We ran DFT-PBEsol on Al1 As1 P1 Sc1 in No. 9 and found that its computed direct band gap is 1.380 eV.